DFT results

formula, space group, theory, remark, formation energy referenced to the R-3c phases of Al2O3 and Ti2O3 [meV per atom]
TiAl3O6, R3, BLYP, doubtful: it includes the strain energy of another functional's geometry, 80.66